| compound | symmetry | system | method | remark | result |
|---|---|---|---|---|---|
| (0 1 0)-oriented In2GaAs2Sb surface | Imm2 | 6.4 Å slab | PBEsol | doubtful: the gap is so narrow that the bands may be crossed or inverted | calculated energy gap 0.12 eV |
| LaTaN2O | Fmmm | - | MACE-MPA-0 (machine-learned potential) | - | cell volume per atom 13.3 Å³ per atom |